1. TaNb2Si6 (space group C222): revTPSS (remark: doubtful: it includes the strain energy of another functional's geometry) E$_{form}$ -0.68 eV atom⁻¹